Calculated properties

non-crystalline In–Ga–Zn oxide with [In]:[Ga]:[Zn] = 1:1:2, O atom (bonded to 1 In, 1 Ga and 2 Zn; 2.76 Å from the defect) at interstitial H (charge -1; as H on metal; nearest metals Zn at 1.6 Å, In at 1.9 Å, Ga at 2.5 Å, Ga at 3.0 Å and Ga at 3.4 Å); LAK on r2SCAN geometries (remark: such values missed their lab check; a learned potential made the glass; usually not the lowest form at this charge; includes a lasting rearrangement of the glass); quadrupole coupling C_Q of ¹⁷O: -2.20 MHz
La2Si2O7 in non-crystalline form, reaction Si-O + H2 → Si-H + H-O of one molecule with one Si-O bond, at one 1.59 Å bond picked for a low transition state, with the attacked Si bonded to 4 O, and the leaving O to 1 Si and 2 La at angles of 94° and 114° to the bond, at the transition state; r2SCAN+rVV10 (remark: a learned potential made the glass; other bonds change too; the attacked bond doesn't fully break); Bader charge of the attacked Si: 3.22 e; Bader charge of the leaving O: -1.50 e; Bader charge of the molecule's attacking H: -0.63 e; Bader charge of the transferred H: 0.64 e
bare ruthenium (0001) substrate, band of the symmetric C-H stretch of CH2 bonded to C and Zn (one mode per cell) at the reacting site before the step ZnEt* → Zn* + Et* (earlier: ZnEt2 dissociates at its bond to Et), 1.0 nm² cell; DFT (PBEsol); mean length of the stretching bonds: 1.105 Å
formation of CH3GeH2SiCl(CH3)CH3 from SiCl(CH3)3 and GeH2 via gas-phase insertion; ωB97X-D3(BJ); Si-C distance (reacting bond in the first reactant): 1.86 Å; Si-C Mayer bond order (reacting bond in the first reactant): 1.15; Hirshfeld charge on the Si in the first reactant: 0.39 e
reaction HCl* → Cl* + H* on Si-terminated IrSi(011) (axes b < a < c) precovered with 8.9 Cl per nm², 1.57 nm² cell; r2SCAN+rVV10//rev-vdW-DF2 (remark: not checked against measurements); reaction energy (each species adsorbed separately): -1.00 eV
non-crystalline In–Ga–Zn oxide with [In]:[Ga]:[Zn] = 3:1:1, O atom (bonded to 2 In, 1 Ga and 2 Zn; 2.91 Å from the defect) at an O vacancy (charge 0; the missing O was bonded to 2 In and 2 Zn; nearest metals Zn at 1.4 Å, Zn at 1.5 Å, In at 2.4 Å, In at 2.6 Å and Zn at 3.6 Å); DFT (r2SCAN) (remark: not checked against measurements; a learned potential made the glass; with the core hole its sign may differ); initial-state O 1s binding-energy shift (relative to its element's mean in the defect-free film): -0.23 eV; initial-state O 1s binding-energy shift (relative to the same atom without the defect): -0.03 eV
wurtzite AlN (space group P63mc), Ti atom occupying an Al lattice site next to a S atom occupying a N lattice site (Ti_Al–S_N), charge 0, spin 1, about C3v symmetry, nucleus: Ti with 4 N at 2.04 to 2.42 Å and 1 S at 2.35 Å, part of the defect and with the most spin; hybrid DFT (HSE06) (remark: transition-metal guests' couplings missed their lab check; the orbital term is left out, and may be large); axial ⁴⁷Ti hyperfine coupling b (A∥ = a + 2b): -6.14 MHz
gas-phase protolysis Ni(CH2CHCH2)Cp + (CH3)2NNH2 → Ni(CH3N(CH3)NH)Cp + CH3CHCH2; PBE0-D3(BJ)//ωB97X-D3(BJ) (remark: the same calculation in ωB97M-V missed its lab check on transition metals' reaction enthalpies); reaction enthalpy at 298 K: 17.6 kJ/mol
amorphous oxide of Ga and Zn in the atomic ratio 1:2, Zn atom (with a share of the trapped electrons; neighbours O at 1.94, 1.99 and 2.11 Å; nearest metal Ga at 2.40 Å; 1.74 Å from the defect) at an O vacancy with one H 3.8 Å away (charge -1; as H on metal; the missing O was bonded to 2 Ga and 1 Zn; the metals nearest to the vacant site are Zn at 1.7 Å, Ga at 1.8 Å, Zn at 2.1 Å, Zn at 2.4 Å and Zn at 2.8 Å); r2SCAN ΔSCF (remark: not checked against measurements; a learned potential made the glass; metals trap two of the electrons, and in HSE06 such forms are almost never as stable as charge +1; without the cell's charged background, about 0.2 eV higher per unit of positive charge); core-level Zn 2p binding-energy shift (relative to its element's mean in the defect-free film): -0.21 eV
ordered Mg0.75Cd0.25Te (space group P-43m), Be atom occupying a Cd lattice site (Be_Cd), an ordered alloy, with the pure elements as reservoirs; hybrid DFT (HSE06) (remark: not checked against measurements); formation energy with Fermi level in mid gap: 0.50 eV; most stable charge with Fermi level in mid gap: 0.00 e; formation energy with Fermi level at valence band top (charge 0): 0.50 eV
clean monoclinic ZrO2 (-111) surface, reaction N2H4 → NHNH2* + H* (dissociative adsorption), 1.33 nm² cell; r2SCAN+rVV10; highest occupied level of the slab (before the step, relative to vacuum): -6.88 eV; lowest unoccupied level of the slab (before the step, relative to vacuum): -2.72 eV; change in the cell's outward dipole (at the transition state, from the surface before the step): 0.47 e Å
hydroxylated monoclinic HfO2(-111), with 2.3 terminal OH and 2.3 bridging OH per nm², reaction O-H* + GeF4 → O-GeF3* + HF (first ligand exchange), 1.31 nm² cell; rev-vdW-DF2//r2SCAN+rVV10 (remark: not checked against measurements; other bonds change too); adsorption energy before reaction (negative if bound): -2.59 eV
3C-SiC, Be atom occupying a Si lattice site (Be_Si), net spin 2 μB at charge 0 and 1 μB at charge -1; DD-r2SCAN + one-dimensional multiphonon theory with HSE06 coupling (remark: the spin is unsure; the carrier changes its orbital on the way; from an extrapolated curve; near or past the s-wave limit, so it only shows fast capture; such values missed their lab check badly, and real capture can be far faster); direct multiphonon capture cross-section at 300 K (hole capture at charge -1): 2.2e-13 cm²
galena (PbS) (space group Fm-3m), interstitial C; DD-RSH-CAM; distance from the C atom to its nearest neighbour, S (charge +4): 1.72 Å; distance from the C atom to its nearest neighbour, S (charge +3): 1.76 Å; distance from the C atom to its nearest neighbour, S (charge 0): 1.67 Å; distance from the C atom to its nearest neighbour, S (charge -1): 1.70 Å; distance from the C atom to its nearest neighbour, S (charge -2): 1.74 Å
(V_S + O) near the interface of monolayer MoS2 with an overlying amorphous SiO2 film, 1.5 Å into the monolayer MoS2 from interface 1; HSE06+D3(BJ) (remark: one site in one model; not checked against measurements); binding energy (positive if bound) relative to a free O atom (charge 0 before and after): 6.84 eV; binding energy (positive if bound) relative to a free O atom (Fermi level at the VBM of monolayer MoS2): 6.84 eV; binding energy (positive if bound) relative to a free O atom (Fermi level at mid-gap of monolayer MoS2): 6.84 eV
aqueous-phase scission of the silicon–oxygen bond in SiF3-OSi(OH)3 (a molecular model for SiO2) by the HF2⁻ ion, 1 further explicit water, etchant at 1 mol/L, associative path; r2SCAN-D4/SMD//B3LYP-D4 (remark: this method missed its lab check; with so few waters the barrier may be far off); Gibbs energy barrier at 25 °C (largest rise from the reactants or any minimum reached first): 34.0 kJ/mol; log10 of the Eyring rate per bond in s⁻¹ (25 °C, 1 mol/L of etchant): 6.8
monoclinic As2Se3 (space group P21/c), Re atom occupying an As lattice site (Re_As), on the 4e site with 3 Se neighbours at a mean 2.43 Å; r2SCAN+rVV10 with HSE06 band edges (remark: a lower state may be missing; a charge may not be stable); highest stable charge: 2 e; lowest stable charge: -2 e
rutile TiO2 (space group P42/mnm), Mn atom occupying a Ti lattice site (Mn_Ti), net spin 4 μB at charge +1 and 3 μB at charge 0; HISS (remark: the same atoms are lower as another defect; depends on the cell's size; such barriers missed their lab check, and real ones can be far lower); classical capture barrier from the configuration-coordinate curves (electron capture at charge +1): 1.06 eV
α-cristobalite SiO2(101) with 4.9 Q³ silanols/nm², C atom (in C8H24GeO2SbSi2; bonded to 3 H and Si; one of 6 alike) of the adsorbed product of the step O-Ge(OMe)3* + Sb(SiMe3)3 → O-Ge(OMe)2(Sb(SiMe3)2)* + SiMe3(OMe) (earlier: Ge(OMe)4 binds at O-H and loses OMe as MeOH), coverage 0.61 per nm²; r2SCAN on r2SCAN+rVV10 geometries (remark: the product may have lower forms); Bader charge of C (ground state): -0.76 e; range of the initial-state C 1s shifts over the like atoms (highest less lowest): 0.43 eV
(CH3)2NNH2(ads) on Ir(111) precovered with cyclopentadienyl (Cp) groups at 1.9 per nm², 1.61 nm² cell; r2SCAN+rVV10//rev-vdW-DF2 (remark: the same calculation in rev-vdW-DF2 missed its lab check on clean surfaces; the layer has a lower arrangement that the search missed; the clean surface's cell may differ in width); change in adsorption energy from the clean surface (positive if weaker): 0.59 eV
single Ga_ad on Si(111) with all top-layer Si atoms singly H-terminated; DFT (PBEsol) (remark: the same calculation in r2SCAN+rVV10 missed its lab check on metal adatoms); adsorption energy from the free atom (negative if bound): -1.262 eV
amorphous In-Ga-Zn oxide (In:Ga:Zn = 2:3:1), O atom (bonded to 2 Ga and 1 Zn; 3.69 Å from the defect) at an O vacancy (charge +2; the missing O was bonded to 2 Ga and 1 Zn; nearest metals Ga at 2.0 Å, Zn at 2.1 Å, Zn at 2.7 Å, Ga at 3.2 Å and Ga at 3.2 Å); DFT (r2SCAN) (remark: not checked against measurements; a learned potential made the glass; includes a lasting rearrangement of the glass; without the cell's charged background, about 0.2 eV higher per unit of positive charge; with the core hole its sign may differ); initial-state O 1s binding-energy shift (relative to its element's mean in the defect-free film): 0.18 eV; initial-state O 1s binding-energy shift (relative to the same atom without the defect): 0.32 eV
HfHF3···GeH3F product complex formed by gas-phase ligand exchange between HfF4 and GeH4, singlet; ωB97X-D3(BJ); Ge-F distance (bond that the reaction forms): 1.81 Å; Ge-F Mayer bond order (bond that the reaction forms): 0.69
perovskite PbTiO3, (111) film at -2% biaxial strain, space group P1, pseudocubic axes a ≤ b ≤ c; r2SCAN+rVV10 (remark: not checked against measurements; functionals give different space groups; the cell is polar, so this may be a frozen ferroelectric's response; one mode may be slightly unstable); ionic polarization from formal charges: 44.2 μC/cm²